Task: estimate the r²SCAN+rVV10 result for Na2LaAcSe4 (P2/m).
Answer: formation energy per atom -2.00 eV per atom

Task: estimate the r²SCAN+rVV10 result for SrAgSb (P21/m).
Answer: formation energy per atom -0.83 eV per atom

Q: What does r²SCAN give for Na2HTeSO5F3 (P21/c)?
A: The formation energy per atom is -1.91 eV per atom.

Task: estimate the r²SCAN result for tricopper silicide (Imm2).
Answer: formation energy per atom -0.01 eV per atom
In experiments on Cu3Si (phase not stated), the formation enthalpy is -13.6 kJ/mol.

Q: What does r²SCAN give for Sr18La2MgRu9O40 (C2/m)?
A: The formation energy per atom is -2.46 eV per atom.

Task: estimate the r²SCAN result for Y6P5Te (C2/m).
Answer: formation energy per atom -1.85 eV per atom

Q: What does r²SCAN give for ordered Cs0.5Rb1.5HgPb (Pm)?
A: The formation energy per atom is -0.31 eV per atom.

Task: estimate the r²SCAN result for Pt4PdCa5 (P4/mmm).
Answer: formation energy per atom -0.88 eV per atom

Task: estimate the r²SCAN+rVV10 result for SnBiSe2I (P21/m).
Answer: formation energy per atom -0.40 eV per atom

Task: estimate the r²SCAN result for Al2MnTi (P4/mmm).
Answer: formation energy per atom -0.37 eV per atom

Task: estimate the r²SCAN+rVV10 result for YbRb2Te2 (Ibam).
Answer: formation energy per atom -1.38 eV per atom

Q: What does r²SCAN give for La3AsO3 (C2/m)?
A: The formation energy per atom is -3.13 eV per atom.

Task: estimate the r²SCAN result for MnCm6Si2S14 (P3).
Answer: formation energy per atom -1.82 eV per atom

Task: estimate the r²SCAN+U+rVV10 result for V2FrBr6 (C2/m).
Answer: formation energy per atom -1.29 eV per atom

Q: What does r²SCAN+rVV10 give for C16H19OP (Pc)?
A: The formation energy per atom is -0.14 eV per atom.

Q: What does r²SCAN give for Ni9Zr2Sc (R-3m)?
A: The formation energy per atom is -0.38 eV per atom.

Task: estimate the r²SCAN+rVV10 result for Tl3LaTm2Te6 (C2/m).
Answer: formation energy per atom -1.24 eV per atom

Q: What does r²SCAN give for AlAuY (P-6m2)?
A: The formation energy per atom is -0.85 eV per atom.

Q: What does r²SCAN give for B2 WTa?
A: The formation energy per atom is -0.10 eV per atom.

Task: estimate the r²SCAN+rVV10 result for Th2Tl3LiTe6 (C2/m).
Answer: formation energy per atom -1.01 eV per atom

Q: What does r²SCAN+rVV10 give for C28H20CoN8O12 (C2)?
A: The formation energy per atom is -0.16 eV per atom.

Q: What does r²SCAN+rVV10 give for MnLa2RaS5 (I4/mcm)?
A: The formation energy per atom is -2.23 eV per atom.

Q: What does r²SCAN+rVV10 give for C16H12N2S2 (P21/m)?
A: The formation energy per atom is 0.05 eV per atom.

Q: What does r²SCAN give for AlRu6Si5 (Immm)?
A: The formation energy per atom is -0.71 eV per atom.

Q: What does r²SCAN give for ZrTlFr2OF5 (I4mm)?
A: The formation energy per atom is -3.12 eV per atom.

Q: What does r²SCAN+rVV10 give for AuCuCs2Cl6 (I4/mmm)?
A: The formation energy per atom is -1.41 eV per atom.

Task: estimate the r²SCAN result for Zn4Ni15Mo (P4/mmm).
Answer: formation energy per atom -0.10 eV per atom

Task: estimate the r²SCAN+rVV10 result for Bi4La5As (I4/mmm).
Answer: formation energy per atom -1.38 eV per atom

Q: What does r²SCAN give for YRhAl4Ge2 (R-3m)?
A: The formation energy per atom is -0.67 eV per atom.

Task: estimate the r²SCAN result for Pd5Nb (R32).
Answer: formation energy per atom -0.30 eV per atom

Task: estimate the r²SCAN result for PtIrNiTi (Pmmm).
Answer: formation energy per atom -0.76 eV per atom

Q: What does r²SCAN give for AlAuNb (I4mm)?
A: The formation energy per atom is -0.33 eV per atom.